Computed values

Crystal, Space group, System, Functional, Result
YSc2N3, Cmcm, in the Sc2InN3 lattice, r²SCAN, mean NN distance 2.211 angstrom; Y-site bond length averaged over the 6 nearest neighbours 2.307 angstrom
orthorhombic Cu2GeSe3, -, "+1% equibiaxial strain in (010), other strain components zero", r²SCAN, mean NN distance 2.400 angstrom; shortest Se–neighbor distance in the first coordination shell 2.385 angstrom; d_max from Se to its first coordination shell 2.523 angstrom
Al2Y2Se, R-3m, in the Y2Ga2Se lattice, r²SCAN, mean NN distance 2.721 angstrom; Al-site bond length averaged over the 3 nearest neighbours 2.411 angstrom
WGe2, I4/mmm, "[100] axis strained by +1.5%, remaining dimensions unchanged", r²SCAN, mean NN distance 2.673 angstrom; shortest Ge–neighbor distance in the first coordination shell 2.653 angstrom; d_max from Ge to its first coordination shell 2.770 angstrom
PtN2O2, R-3m, "+4.5% equibiaxial strain in (0001), other strain components zero", HSE06+D3, mean NN distance 1.676 angstrom; shortest Pt–neighbor distance in the first coordination shell 2.059 angstrom; d_max from Pt to its first coordination shell 2.059 angstrom
RuCr4, I4/m, "+2% equibiaxial strain in (001), other strain components zero", r²SCAN, mean NN distance 2.498 angstrom; shortest Cr–neighbor distance in the first coordination shell 2.475 angstrom; d_max from Cr to its first coordination shell 3.050 angstrom
Ti2Ta2GeSi, P4mm, in the Zr2Ti2GeSi lattice, r²SCAN, mean NN distance 2.711 angstrom; Ta-site bond length averaged over the 5 nearest neighbours 2.782 angstrom
Y2NS, P63/mmc, on the lattice of Sc2NS, r²SCAN, mean NN distance 2.367 angstrom; Y-site bond length averaged over the 3 nearest neighbours 2.294 angstrom
Al2SSe2, Cm, in the Ga2SSe2 lattice, r²SCAN, mean NN distance 2.325 angstrom; Al-site bond length averaged over the 4 nearest neighbours 2.354 angstrom
ordered Ba0.5Sr0.5As, P-6m2, in the BaCaAs2 lattice, r²SCAN, mean NN distance 2.894 angstrom; Sr-site bond length averaged over the 6 nearest neighbours 3.046 angstrom
Al2MnV, F-43m, "[110] axis strained by -3%, remaining dimensions unchanged", HSE, mean NN distance 2.464 angstrom; shortest V–neighbor distance in the first coordination shell 2.432 angstrom; d_max from V to its first coordination shell 2.581 angstrom
chalcopyrite CuBSe2, -, "-4.5% equibiaxial strain in (100), other strain components zero", HSE, mean NN distance 2.097 angstrom; shortest Se–neighbor distance in the first coordination shell 2.016 angstrom; d_max from Se to its first coordination shell 2.029 angstrom